Computed values

Crystal; Space group; System; Functional; Result
Zr₄C₃N; R-3m, No. 166; -0.75% (0001) biaxial strain; PET-OMAD-S (machine-learned potential); average volume per atom 12 Å³/atom
lithium silver chloride (Li₂AgCl₃); C2/m, No. 12; -; BLYP; average electron effective mass 0.46 m₀